## Co6AgIrAl8 intermetallic (Pm-3m, cubic)
r2SCAN meta-GGA results
remark: doubtful: it includes the strain energy of another functional's geometry
mixing enthalpy with respect to Im-3m Co3AgAl4 and Im-3m Co3IrAl4: -1.249 meV/atom